With r2SCAN+U, we obtain for MgNi3O8Zn in R3m a density of 4.86 g/cm³ and an energy above competing phases of 157 meV/atom.